Computed values

With RPBE ΔSCF on r2SCAN+rVV10 geometries, we obtain for a surface Ru atom (bonded to 6 Al and 4 Ru, and to F of the adsorbate; level with the adsorbate-free surface's top heavy atom) beside intact adsorbed WF6 on RuAl(110) (clean surface) (1.00 nm⁻² coverage) (remark: its lab check passed, but had no case like this; partly dissociated, with a bond stretched by over 18%; at best metastable, as a reacted form is lower) a ruthenium 3d5/2 core-electron binding energy shift (ΔCEBE) from the same level in the substrate of -0.04 eV.